We ran rev-vdW-DF2 on AlH2(iPr-amd) adsorbed on Al/Co-terminated CoAl(110) (iPr-amd: N,N'-diisopropylacetamidinate) (remark: this method missed its lab check) and found that its energy of adsorption (negative = exothermic) is -3.93 eV and its ΔE_form (ref. Al(s), CH4(g), NH3(g), H2(g)) is 2.29 eV. We ran rev-vdW-DF2//r²SCAN+rVV10 on InCl3 adsorbate on a bare germanium (100) substrate, p(2×2) buckled-dimer surface (molecularly adsorbed at 0.78 per nm²) (remark: the same calculation in r2SCAN+rVV10 missed its lab check; partly dissociated, with a bond stretched by over 18%; counts from the monomer, though the vapour can be largely dimers; at best metastable, as a reacted form is lower in r2SCAN+rVV10) and found that its adsorption energy, defined as E(adsorbate/surface) − E(surface) − E(free adsorbate) is -2.44 eV. When Sn(NMe2)4 adsorbed on β-Si3N4(0001) with 6.0 OH and 6.0 NH per nm² (molecularly adsorbed at 0.67 per nm²) is calculated with r²SCAN+rVV10 (remark: not checked against measurements; the surface is metastable, as it has a lower form), the adsorption energy, defined as E(adsorbate/surface) − E(surface) − E(free adsorbate) is -1.28 eV. We ran ωB97M-V//r²SCAN+rVV10 on C2H4 adsorbed on silicon (100)-(2×1) terminated with one H per dimer atom (molecularly adsorbed at 0.85 per nm²) (remark: not checked against measurements; at best metastable, as a reacted form is lower in r2SCAN+rVV10) and found that its adsorption energy, defined as E(adsorbate/surface) − E(surface) − E(free adsorbate) is -0.19 eV. We ran ωB97M-V//r²SCAN+rVV10 on ZrI4 on α-cristobalite SiO2(101) with 4.9 single silanols per nm² (molecularly adsorbed at 0.61 per nm²) (remark: the same calculation in r2SCAN+rVV10 missed its lab check) and found that its adsorption energy, defined as E(adsorbate/surface) − E(surface) − E(free adsorbate) is -1.17 eV. We ran optB88-vdW//rev-vdW-DF2 on CH3 adsorbed on the Ru(0001) surface with 1.9 preadsorbed EtCp ligands per nm² (slab cell with a surface area of 1.59 nm²) (remark: the same calculation in rev-vdW-DF2 missed its lab check on clean surfaces) and found that its energy of adsorption (negative = exothermic) is -2.13 eV. We ran optB88-vdW//rev-vdW-DF2 on CH3Cl adsorbate on Al3Ti(110), Al-terminated (remark: the same calculation in rev-vdW-DF2 missed its lab check) and found that its energy of adsorption (negative = exothermic) is -0.35 eV and its formation energy relative to CH4(g), HCl(g) and H2(g) is 0.47 eV. When SiFI3 on Ni/Si-terminated NiSi(111) is calculated with optB88-vdW//rev-vdW-DF2 (remark: the same calculation in rev-vdW-DF2 missed its lab check), the energy of adsorption (negative = exothermic) is -0.83 eV and the ΔEf [HF(g)/SiH4(g)/HI(g)/H2(g) reference] is -4.11 eV. When SiH4 adsorbed on Si-terminated ZrSi2(021) (axes c < a < b) is calculated with r²SCAN+rVV10//rev-vdW-DF2 (remark: the same calculation in rev-vdW-DF2 missed its lab check), the energy of adsorption (negative = exothermic) is -0.35 eV. We ran vdW-DF2 on CH2F2 on an otherwise clean W(110) surface (molecularly adsorbed at 0.88 per nm²) (remark: the same calculation in r2SCAN+rVV10 missed its lab check) and found that its adsorption energy, defined as E(adsorbate/surface) − E(surface) − E(free adsorbate) is -0.21 eV. We ran HSE06-D3//r²SCAN+rVV10 on acetylacetone (enol) adsorbed on aminated monoclinic HfO2(001), with 3.8 bridging NH2 and 3.8 bridging OH per nm² (molecularly adsorbed at 0.95 per nm²) (remark: not checked against measurements; the surface is metastable, as it has a lower form; at best metastable, as a reacted form is lower in r2SCAN+rVV10) and found that its adsorption energy, defined as E(adsorbate/surface) − E(surface) − E(free adsorbate) is -0.79 eV. We ran ωB97M-V//r²SCAN+rVV10 on AlHMe2 adsorbed on fluorinated α-Al2O3(0001), with 15.3 bridging F per nm² (molecularly adsorbed at 0.73 per nm²) (remark: not checked against measurements; counts from the monomer, though the vapour can be largely dimers) and found that its adsorption energy, defined as E(adsorbate/surface) − E(surface) − E(free adsorbate) is -0.41 eV. When the AlH2(N(CH3)2) surface species on Mo(110) is calculated with rev-vdW-DF2 (remark: this method missed its lab check), the energy of adsorption (negative = exothermic) is -3.18 eV and the ΔE_form (ref. Al(s), CH4(g), NH3(g), H2(g)) is -0.81 eV. We ran r²SCAN+rVV10//rev-vdW-DF2 on HI adsorbate on CoSi2(111), Si-terminated (remark: the same calculation in rev-vdW-DF2 missed its lab check; some starts fell apart, so it may be short-lived) and found that its energy of adsorption (negative = exothermic) is -0.28 eV. We ran rev-vdW-DF2//r²SCAN+rVV10 on AlEt3 adsorbed on hydroxylated rutile SnO2(110), with 4.7 terminal OH and 4.7 bridging OH per nm² (coverage 0.78 per nm², intact) (remark: not checked against measurements; the gap nearly closes, so it's sensitive to the cell and method; depends on the slab's thickness; counts from the monomer, though the vapour can be largely dimers; at best metastable, as a reacted form is lower in r2SCAN+rVV10) and found that its adsorption energy, defined as E(adsorbate/surface) − E(surface) − E(free adsorbate) is -1.29 eV. When an AlF adsorbate on γ-phase TiAl(110) with Al termination is calculated with r²SCAN+rVV10//rev-vdW-DF2 (remark: the same calculation in rev-vdW-DF2 missed its lab check; the slab's lower magnetic state isn't used), the energy of adsorption (negative = exothermic) is -2.62 eV and the formation energy relative to Al(s), HF(g) and H2(g) is -2.17 eV. When CH3Br on Si-terminated C54-TiSi2(111) is calculated with rev-vdW-DF2 (remark: this method missed its lab check), the energy of adsorption (negative = exothermic) is -0.40 eV and the formation energy relative to CH4(g), HBr(g) and H2(g) is 0.36 eV. We ran rev-vdW-DF2//r²SCAN+rVV10 on WF6 adsorbed on bare InP(110) (coverage 0.68 per nm², intact) (remark: the same calculation in r2SCAN+rVV10 missed its lab check) and found that its adsorption energy, defined as E(adsorbate/surface) − E(surface) − E(free adsorbate) is -0.57 eV. When hexafluoroacetylacetone (enol) adsorbed on Si0.5Ge0.5(100)-(2×1), with one H on each dimer atom (coverage 0.82 per nm², intact) is calculated with ωB97M-V//r²SCAN+rVV10 (remark: not checked against measurements; one random arrangement of the alloy; at best metastable, as a reacted form is lower in r2SCAN+rVV10), the adsorption energy, defined as E(adsorbate/surface) − E(surface) − E(free adsorbate) is -0.45 eV. When AlMe2Cl adsorbed on chlorinated rutile TiO2(110), with 2.6 terminal Cl and 2.6 bridging Cl per nm² (molecularly adsorbed at 0.87 per nm²) is calculated with ωB97M-V//r²SCAN+rVV10 (remark: not checked against measurements; depends on the slab's thickness; counts from the monomer, though the vapour can be largely dimers; at best metastable, as a reacted form is lower in r2SCAN+rVV10), the adsorption energy, defined as E(adsorbate/surface) − E(surface) − E(free adsorbate) is -1.72 eV. We ran HSE06-D3//r²SCAN+rVV10 on adsorbed TaCl5 on a fluorinated wz-ZnO (10-10) surface carrying 11.9 F atoms per nm² (molecularly adsorbed at 0.75 per nm²) (remark: not checked against measurements; the surface is metastable, as it has a lower form; at best metastable, as a reacted form is lower in r2SCAN+rVV10; a bond of the surface opens) and found that its adsorption energy, defined as E(adsorbate/surface) − E(surface) − E(free adsorbate) is -1.60 eV. When CF4 adsorbed on the clean NiAl(110) surface (molecularly adsorbed at 1.08 per nm²) is calculated with rev-vdW-DF2 (remark: the same calculation in r2SCAN+rVV10 missed its lab check), the adsorption energy, defined as E(adsorbate/surface) − E(surface) − E(free adsorbate) is -0.14 eV. When TaBr4 adsorbate on TaSi2(10-12), Si-terminated is calculated with r²SCAN+rVV10//rev-vdW-DF2 (remark: the same calculation in rev-vdW-DF2 missed its lab check), the energy of adsorption (negative = exothermic) is -3.08 eV and the formation energy relative to Ta(s), HBr(g) and H2(g) is -5.73 eV. When Al(N(CH3)2)2F adsorbed on Al-terminated Al3Ta(110) is calculated with optB88-vdW//rev-vdW-DF2 (remark: the same calculation in rev-vdW-DF2 missed its lab check), the energy of adsorption (negative = exothermic) is -3.11 eV and the ΔEf (vs. Al(s), CH4(g), NH3(g), HF(g), H2(g)) is -1.49 eV.